First-principles data

According to r2SCAN+rVV10, CuLiSiTe4Tl2 (P1) has a ρ_calc of 6.71 g/cm³, an energy above the lowest-energy combination of other phases of 24 meV per atom and a cohesive energy Ec of 3.16 eV/atom.
At the DFT-r2SCAN level, AgOTeY (P4/nmm) shows a V/N of 20.4 A^3/atom.
At the r2SCAN+rVV10 level, Mg2Sc2Te5 (P-3m1) shows a V/N of 31.8 A^3/atom.
According to DFT-r2SCAN, Ag4Au4F32K5Tb (P4) has an enthalpy of formation of -1.96 eV/atom.
At the r2SCAN+U level, Zn3NiO4 (Cm) shows a magnetic moment per atom of 0.00 μB per atom.
At the DFT-r2SCAN level, AuPdPt2 (P4/nmm) shows a ρ_calc of 18.31 g/cm³, an energy above the lowest-energy combination of other phases of 23 meV per atom, a cohesive energy Ec of 4.75 eV/atom and a total density of states (TDOS) at EF of 1.22 per eV per atom.
At the DFT-r2SCAN level, MgMoN2 (P-6m2) shows an enthalpy of formation of -0.94 eV/atom.
According to DFT-r2SCAN, CuLa2O5Y (C2/m) has a ρ_calc of 5.60 g/cm³, an energy above the lowest-energy combination of other phases of 92 meV per atom and a cohesive energy Ec of 6.47 eV/atom.